Simulation summary

[r²SCAN] non-crystalline In-Zn oxide of metal composition In:Zn = 2:1, Zn atom (bonded to 4 O; 3.68 Å from the defect) at interstitial H (charge -1; as H on metal; nearest metals In at 1.8 Å, In at 1.9 Å, In at 3.0 Å, In at 3.4 Å and Zn at 3.7 Å) (remark: such values missed their lab check; a learned potential made the glass; usually not the lowest form at this charge; includes a lasting rearrangement of the glass): ⁶⁷Zn C_Q = 32.2 MHz, electric-field-gradient (EFG) asymmetry η = 0.24
[binary-encounter-Bethe (BEB) theory on G0W0 levels//ωB97X-D3(BJ)] gaseous PH2I, name: iodophosphine (remark: not checked against measurements): electron-impact ionisation rate coefficient for Maxwellian electrons at kT = 2 eV = 5.2e-16 m³/s, electron-impact ionisation rate coefficient for Maxwellian electrons at kT = 3 eV = 3.7e-15 m³/s, electron-impact ionisation rate coefficient for Maxwellian electrons at kT = 5 eV = 2.1e-14 m³/s, electron-impact ionisation rate coefficient for Maxwellian electrons at kT = 10 eV = 9.1e-14 m³/s
[RPBE//rev-vdW-DF2] reaction Co(tmeda)Cl2* → Co(CH3N(CH3)CH2CHN(CH3)CH3)Cl2* + H* on Si-terminated CoSi2(111) precovered with 6.1 Co per nm², 1.49 nm² cell, tmeda: tetramethylethylenediamine (remark: an adsorbed state may be short-lived; the barrier may be too high, as the path starts above the reactants' lowest state): forward barrier E_a,fwd, referenced to the adsorbed reactant = 1.66 eV
[r²SCAN+rVV10] GeSe2 in the amorphous state, reaction Ge-Se + H2 → Ge-H + H-Se of one molecule with one Ge-Se bond, at the saddle point for breaking one 2.53 Å bond between the attacked Ge (bonded to 3 Se) and the leaving Se (bonded to 2 Ge, bond angle 89°), selected for its low transition state (remark: a learned potential made the glass): imag. freq. (rest of host fixed) = 121 cm^-1, Ge–Se distance for the scissile bond (attacked to departing atom) = 4.50 Å, distance between the attacked Ge and the attacking H of the molecule = 2.02 Å, r(attacking H···transferred H) = 0.80 Å, internuclear distance r from the migrating H to the leaving-group Se = 2.24 Å
[DD-PBE0 on HSE06 geometries] monoclinic zirconium oxide, Y_Zr–Ti_Zr center, charge 0, spin 1/2, about C1 symmetry, nucleus: O with 1 Ti at 2.07 Å and 3 Zr at 2.19 to 2.48 Å, 2.66 Å from the atom with the most spin (remark: a lower, rearranged state exists): isotropic hyperfine interaction with the oxygen-17 nucleus = -4.35 MHz, uniaxial hyperfine constant b of the oxygen-17 nucleus (A∥ = a + 2b) = -4.56 MHz, ¹⁷O quadrupolar coupling constant C_Q = -0.95 MHz, ∫(ρ↑ − ρ↓) dV over the atom's Voronoi cell = 0.024 electrons
[HSE06-D3(BJ)//r²SCAN+rVV10] (0001) surface of fluorinated α-Al2O3, 10.2 F atoms/nm², reaction Al* + 3 F* + 3 Hacnac(g) → Al vacancy + Al(acnac)3(g) + 3 HF(g) (acnac = 4-iminopent-2-en-2-olate) at a top Al atom (originally bonded to 3 F and 3 O), restructured surface, 1.37 nm² supercell (remark: r2SCAN+rVV10 missed its lab check on which materials etch; the surface has many rebuilt forms, and lower ones may exist): ΔE_rxn per atom removed (overall reaction) = 4.11 eV
[r²SCAN] amorphous In-Ga-Zn oxide (In:Ga:Zn = 1:2:1), O atom (bonded to 1 In, 1 Ga and 1 Zn at 1.81 to 2.00 Å), defect-free, quenched sample 5 (remark: such values missed their lab check; a learned potential made the glass): ¹⁷O NMR quadrupolar coupling parameter C_Q = 5.31 MHz, electric-field-gradient (EFG) asymmetry η = 0.80
[r²SCAN] a-InGaZnO (In:Ga:Zn = 1:1:4), O atom (bonded to 1 Ga and 2 Zn at 1.84 to 2.01 Å), no defects, quench #5 (remark: such values missed their lab check; a learned potential made the glass): ¹⁷O NMR quadrupolar coupling parameter C_Q = 5.28 MHz, electric-field-gradient (EFG) asymmetry η = 0.81
[r²SCAN + dilute-defect thermodynamics] Al3Nb (niobium trialuminide) (space group I4/mmm), one excess Nb atom, on the Al sublattice, displacing the host Al, D0_22 type (remark: not checked against measurements; may not be converged with the cell's size): effective defect formation energy in the stoichiometric compound at low temperature = 6.32 eV
[ωB97X-D3(BJ)] gaseous SeCl(NHtBu), name: (tert-butylamido)chloroselenium: r(Se-Cl) = 2.211 Å, r(Se-N) = 1.768 Å, Cl-Se-N bond angle = 106 °
[PBE0-D3(BJ)//ωB97X-D3(BJ)] gas-phase silylation Co(acac)2 + SiHCl3 = Co(SiCl3)(acac) + Hacac, Hacac: acetylacetone (enol), acac: acetylacetonate (remark: not checked against measurements; the saddle lies below the separated products): ΔH‡ for the quartet channel at T = 298 K referenced to the isolated reactants = 116.1 kJ mol⁻¹
[HSE06] HfSiO4 (hafnium orthosilicate) (space group I41/amd), P_Si–P_Si center, lowest-energy configuration for each charge state (remark: not checked against measurements): relaxation volume ΔV_rel of the 0 charge state = 2.8 Å³, slope of the defect formation energy versus biaxial strain in the (001) plane (tensile positive) for charge state 0 = -20 meV/%, dE_f/dε for uniaxial stress ∥ [100] (ε > 0 in tension, q = 0, min. over orientations) = -11 meV/%, rate of change of the formation energy with uniaxial-stress tensile strain along [100], q = 0, highest value over orientations = -9 meV/%
[harmonic transition-state theory on RPBE//rev-vdW-DF2] the reaction Hf(NH2)CpCl2* → Hf(NH2)CpCl* + Cl* on Hf/N-terminated HfN(100) (remark: a lower minimum than the products' lies just after the saddle): log10 of the reverse rate coefficient in s⁻¹ per surface site at 300 °C, for unit coverages of the reacting species = 6.9
[rev-vdW-DF2//r²SCAN+rVV10] β-Si3N4(0001) surface with 6.0 NH2/nm² and 6.0 NH/nm², reaction N-Ta(NMe2)4* + N2H4 → N-Ta(NMe2)3(NHNH2)* + HNMe2 (co-reactant's ligand exchange; following N-H* + Ta(NMe2)5 → N-Ta(NMe2)4* + HNMe2; the grafted Ta is bonded to one NH of the surface), in-plane supercell area of 1.50 nm² (remark: not checked against measurements): E(pre-reaction complex) − E(surface) − E(gas-phase reactant) = -0.50 eV, energy of reaction ΔE_r (reactants and products both separated) = 0.42 eV, ΔE_rxn (separated reactants → separated products, best site found) = -0.39 eV, energy change on going from infinitely separated reactants to surface-bound products, before any desorb = 0.34 eV, gaseous product desorption energy = 0.08 eV
[r²SCAN+rVV10] NH2/H-terminated GaN(10-10) (one NH2 on each surface Ga, one H on each surface N), band of the antisymmetric N-H stretch of weakly hydrogen-bonded NH2 bonded to Ga (2 modes per cell) at the reacting site before the step N-H* + SiMe3(NMe2) → N-SiMe3* + HNMe2, in-plane cell area of 1.0 nm²: intensity-weighted band centre (harmonic) = 3513 cm^-1, harmonic vibrational frequency upon H-to-D isotopic substitution = 2582 cm^-1
[HSE06 ΔSCF on r²SCAN+rVV10 geometries] hydroxylated monoclinic HfO2(-111), with 2.3 terminal OH and 2.3 bridging OH per nm², surface O atom (bonded to H and Hf, and to Ti of the adsorbate; 0.1 Å above the adsorbate-free surface's top heavy atom) beside intact adsorbed TiF4, coverage 0.76 per nm² (remark: its lab check passed, but had no case like this): BE(O 1s) relative to E_vac of the surface prior to adsorption (single-line experimental calibration) = 537.17 eV, ΔE_B(O 1s) relative to the substrate line = 1.98 eV
[r²SCAN+rVV10] uncovered AlN(10-10) surface, reaction Ti(NMe2)4 → Ti(NMe2)3* + NMe2* (dissociative adsorption), A = 0.93 nm² per surface cell (remark: this method missed its lab check on barriers; a lower path may exist; crowded by its periodic images): activation energy from the adsorbed state = 1.06 eV, apparent activation energy (TS relative to the separated reactants) = -3.64 eV, E_a,rev = 1.28 eV
[RPBE on PBEsol geometries] Mo (molybdenum) (space group Im-3m), Cl interstitial at a ⟨100⟩ edge dislocation, Burgers vector b = ⟨100⟩, ξ = ⟨011⟩, glide on (011), linear defect density of 1 per 8.9 Å (remark: the same calculation in r2SCAN missed its lab check in other metals): defect–dislocation binding energy, positive for attraction = 6.12 eV
[HSE06 on r²SCAN geometries] a-InGaZnO (In:Ga:Zn = 3:2:1), Ga atom (bonded to 4 O at 1.83 to 1.90 Å), no defects, quench #6 (remark: such values missed their lab check; a learned potential made the glass): C_Q(⁷¹Ga) = 17.1 MHz
[optB88-vdW on rev-vdW-DF2 geometries] bare (100)-oriented copper surface, ordered monolayer of the carboxylic acid C7H5F9O2 (R-COOH → RCOO* + ½ H2, R = 1H,1H,2H,2H-perfluorohexyl), coverage 3.16 molecules nm⁻², 1 per surface cell (remark: not checked against measurements): average reaction energy per adsorbate (uncoated surface and gas as reference, negative = favourable) = -1.64 eV
[rev-vdW-DF2] isolated Sb adatom on H-passivated Si(111) with one H per top-layer Si atom (remark: not checked against measurements; it has partly or wholly broken a bond of the surface): energy of adsorption from the free atom (negative for stable adsorption) = -1.598 eV
[ωB97M-V//r²SCAN+rVV10] (100) surface of β-ZrF4 with one ZrF4 unit added, reaction Zr* + 4 F* + 2 Htfac(g) → ZrF2(tfac)2(g) + 2 HF(g) (tfac = trifluoroacetylacetonate) at the added Zr atom (originally bonded to 6 F), surface area of 1.54 nm² per cell (remark: r2SCAN+rVV10 missed its lab check on which materials etch): ΔE_rxn per atom removed (overall reaction) = 1.47 eV
[r²SCAN+rVV10] Y2Si2O7 in the amorphous state, reaction Y-O + NH3 → Y-NH2 + H-O of one molecule with one Y-O bond, for one 2.39 Å bond chosen for a low-energy transition state, attacked Y bonded to 8 O, leaving O bonded to 1 Si and 2 Y at 92° and 112° to that bond (remark: this method missed its lab check on reaction energies; a learned potential made the glass; other bonds change too; the search is unsure in glasses with a metal): ΔE_r with respect to the isolated gas molecule and the empty glass host (exothermic if < 0) = 0.03 eV
[HSE06] polar orthorhombic (Pca21) Hf0.75Zr0.25O2 with Ba on 6.25% of the cation sites and compensating vacancies on 3.12% of the O sites, stress-free, one quasi-random Hf23Zr7Ba2O62 cell, single domain, axis 1 the long one and 3 along the polarization as counted from fluorite (remark: not checked against measurements): e33 = -1.39 C/m2, e31 = -1.87 C/m2, e32 = -1.89 C/m2, e15 = -0.50 C/m2, e24 = 0.36 C/m2
[r²SCAN on r²SCAN+rVV10 geometries] hydroxylated wurtzite ZnO(0001), with 5.6 bridging OH per nm², O atom (bonded to H and C, and to Zn of the surface; accepting an H bond from O, donating an H bond to O) of intact adsorbed acetylacetone (enol), coverage 0.92 per nm² (remark: the slab has an unscreened polarization field; at best metastable, as a reacted form is lower; a bond of the surface opens): Bader atomic charge q(O) in the electronic ground state = -1.22 e, Bader charge on O in the core-hole state, including the charge of the hole = -0.77 e, gain in QTAIM electron population of the adsorbate due to the core hole (exaggerates the charge transfer) = 0.28
[DD-r²SCAN] monoclinic gallia, Ge_Ga–C_O center, lowest-energy configuration for each charge state (remark: its two charges lie on unlike sites or axes; not checked against measurements): (0/-1) charge transition level above the VBM = 4.38 eV, pressure derivative of the (0/-1) level position above the valence-band maximum = 26 meV/GPa, pressure coefficient of the depth of the (0/-1) charge transition level below the conduction band edge = 19 meV/GPa
[harmonic transition-state theory on rev-vdW-DF2] the reaction cyclo[C(CH3)N(CH3)SiN(CH3)]* → SiN(C(CH3)(NCH3))(CH3)* on Ni(111) (remark: this method missed its lab check on barriers): base-10 logarithm of the forward reaction rate constant in s⁻¹ at 200 °C = 8.8, base-10 logarithm of the forward reaction rate constant in s⁻¹ at 300 °C = 9.6, base-10 logarithm of the forward reaction rate constant in s⁻¹ at 400 °C = 10.1, decadic logarithm of the backward rate coefficient in s⁻¹ at 300 °C = 6.7
[rev-vdW-DF2 on r²SCAN+rVV10 geometries] GeO2 in the amorphous state, one NH3 molecule, at one cell's bottleneck, in a ring of 11 Ge and 11 O atoms, centred 1.67 Å from the nearest atom of the undisturbed glass, closest contact H to O 2.16 Å (remark: not checked against measurements; a learned potential made the glass; a lower path may be missing): activation energy of permeability (peak of the lowest-barrier path across the glass, gas-phase reference) = 0.03 eV, diffusion energy barrier ΔE_diff (top of the easiest pathway through the glass, with the lowest-energy site as zero) = 1.31 eV
[RPBE] 2H-WS2 (space group P63/mmc), Cl on S's site next to interstitial H, 2H polytype, at the measured lattice, charge -1, Cs symmetry: mean H–W distance (defect H to 2 W neighbours) = 1.818 Å
[r²SCAN with HSE06 band edges] ordered In0.25Al0.75P (space group P-43m), Mo_Al, alloy with an ordered atomic arrangement (remark: such peaks were too low in GaN): emission peak energy for radiative hole capture in charge state 0 = 1.17 eV
[optB86b-vdW on r²SCAN geometries] NiAl (nickel monoaluminide) (space group Pm-3m), La_Al (remark: not checked against measurements): solution energy of La relative to bulk La and bulk Al = 3.60 eV
[PBEsol] one Zn adatom at the A step of Ir(111), the step with a square microfacet (remark: the same calculation in r2SCAN+rVV10 missed its lab check on metal adatoms): ΔE_ads at the bottom of the step, from the free atom (negative for exothermic adsorption) = -3.072 eV